BeCd2O3 in Cmc21 was studied in SevenNet-l3i5 (machine-learned potential), where its G_VRH equals 39.20 GPa, its E_Hill equals 106.3 GPa, its Poisson's ratio (Hill) equals 0.356, its longitudinal sound speed in the polycrystalline material equals 5.302 km/s, its transverse sound velocity vt of the polycrystalline aggregate equals 2.509 km/s and its Debye temperature from elastic wave velocities equals 361.9 K.